Computed values

NaGaTe2 [I-42d] by DFT (PBEsol) → E_f -0.54 eV/atom
Cu2CoTi3S8 [R-3m], As substituting for S (next to 1 Cu and 3 Ti), 1 in 16 by PBEsol+DMFT → largest screened d-shell local moment in the paramagnetic phase 0.673 μB, largest instantaneous d-shell magnetic moment 1.472 μB
Ca2Fe2Ge2N [C2/m], (010)-oriented surface, 7.9 Å film by r²SCAN+rVV10 → density of states within about 0.2 eV of the Fermi energy 0.687 states/eV per atom
Co4Zn [I4/m], (110) surface, 11.8 Å film by DFT (r2SCAN) → surface energy γ 2.65 J m-2